DFT results

Calculations on CH3CHI adsorbed on Ru(0001) precovered with 1.3 hfac per nm² (1.59 nm² cell, hfac: hexafluoroacetylacetonate) with RPBE//rev-vdW-DF2 (remark: the same calculation in rev-vdW-DF2 missed its lab check on clean surfaces) yield a ΔE_f (vs. CH4(g), HI(g), H2(g)) of 1.58 eV.
With optB88-vdW//rev-vdW-DF2, we obtain for cyclic CCH2CH2CCHCH2CHCH adsorbed on the Ir(100) surface (remark: the same calculation in rev-vdW-DF2 missed its lab check) a formation energy w.r.t. CH4(g) + H2(g) of 6.34 eV.
With r²SCAN, we obtain for H_i in the interfacial region of GeO2 on Ge(110) (5.6 Å into the amorphous GeO2 from interface 2, bonded to 1 O at charge +1, bonded to 1 O at charge -1, Fermi level at the VBM of Ge, against H2 molecules) (remark: one site in one model; not checked against measurements) a ΔE_f, charge state +1 of 0.25 eV.
With HSE, we obtain for V_O in amorphous In-Sn-O (In:Sn = 9:1 at. ratio) (mean over sites, Fermi level at the conduction band minimum, against ½O2) (remark: a learned potential made the glass; not checked against measurements; some of its traps are shallow in r2SCAN, and may ionise in a larger cell; at some sites another trap is over 1 eV lower) a ΔE_f (charge 0) of 3.59 eV.
With HSE, we obtain for O_i point defect near the interface of a-ZrO2 on a-Al2O3 (in a-Al2O3, 4.9 Å from interface 1, nearest neighbours 2 Al + 1 O (q = +2) and 4 Al (q = -2), E_F at the top of the a-ZrO2 valence band, vs. O2 molecules) (remark: one site in one model; not checked against measurements) a ΔE_f, charge state +1 of -0.04 eV and a ΔE_f, charge state 0 of 1.01 eV.
Calculations on adsorbed SiH3SiH2 on CoSi(100) (mixed Co/Si termination, CH2CHCH2 precoverage 3.4 nm⁻²) (supercell area of 1.17 nm²) with optB88-vdW//rev-vdW-DF2 (remark: the same calculation in rev-vdW-DF2 missed its lab check on clean surfaces; the layer rearranges into a higher form than its reference, and a lower one may exist) yield a formation energy w.r.t. SiH4(g) + H2(g) of -1.17 eV and a ΔE_ads relative to the clean surface (positive = weaker adsorption) of 0.95 eV.
Calculations on adsorbed CH3C(CH)OH on Al/Ru-terminated RuAl(110) with rev-vdW-DF2 (remark: this method missed its lab check) yield a ΔE_f (vs. CH4(g), H2O(g), H2(g)) of 2.18 eV.
Calculations on a Si vacancy defect near the (001) Si/Al2O3 interface (3.0 Å into the Si from interface 2, the lower (001) face of Si against Al2O3, at a site bonded to 4 Si, Fermi level at the VBM of Si, against Si) with HISS (remark: one site in one model; not checked against measurements) yield a ΔE_f, charge state +2 of 4.65 eV and a ΔE_f, charge state -1 of 5.62 eV.
With HSE, we obtain for an O vacancy near the Al2O3/In-terminated InP(001) interface (4.6 Å into the amorphous Al2O3 from interface 1, the upper cation-terminated (001) face of InP against Al2O3, at a site bonded to 3 Al, Fermi level at the VBM of InP, against O2 molecules) (remark: one site in one model; not checked against measurements) a ΔE_f, charge state 0 of 6.24 eV.
With HISS, we obtain for the N_O defect in a-In-Ga-O (In/Ga = 1/5) (O site, pre-defect bonds 1.86/1.89 Å to Ga and 2.08 Å to In, E_F = E_C, vs. ½N2 and ½O2) (remark: a learned potential made the glass; not checked against measurements, and a related check on crystals missed; a single hole may be bound too weakly; one site in one model) a ΔE_f (charge 0) of 4.66 eV.
Calculations on C on Si's site near the interface of nitrided SiO2 on the polar faces of 4H-SiC (6.4 Å into the 4H-SiC from interface 2, the C face, (000-1), of 4H-SiC against nitrided SiO2, at a site bonded to 4 C, Fermi level at the VBM of 4H-SiC, against graphite and Si) with HISS (remark: one site in one model; not checked against measurements) yield a ΔE_f, charge state 0 of 4.19 eV.
Calculations on an As vacancy near the interface of Al2O3 on In0.5Ga0.5As(110) (3.1 Å into the In0.5Ga0.5As from interface 1, the upper (110) face of In0.5Ga0.5As against Al2O3, at a site bonded to 2 Ga + 2 In, Fermi level at the VBM of In0.5Ga0.5As, against grey As) with HSE (remark: one site in one model; not converged with the cell's size; not checked against measurements) yield a ΔE_f, charge state +1 of 1.35 eV.
With optB88-vdW//rev-vdW-DF2, we obtain for SiH2CH3 on IrSi(011) (axes b < a < c), Si termination, precovered with 8.9 Cl per nm² (supercell area of 1.57 nm²) (remark: the same calculation in rev-vdW-DF2 missed its lab check on clean surfaces) a ΔE_f (vs. CH4(g), SiH4(g), H2(g)) of -0.68 eV and a ΔE_ads relative to the clean surface (positive = weaker adsorption) of 0.52 eV.
With optB88-vdW//rev-vdW-DF2, we obtain for adsorbed CH3CH2CCHCHCHCH on Co/Si-terminated CoSi2(110) (remark: the same calculation in rev-vdW-DF2 missed its lab check) a formation energy w.r.t. CH4(g) + H2(g) of 6.16 eV.